Simulation summary

I4/mmm XeF2(101) on Fm-3m Xe(100) by r2SCAN+rVV10 with HSE06 band edges -> valence-band offset (XeF2 minus Xe) -0.406 eV, conduction-band offset (XeF2 minus Xe) -3.50 eV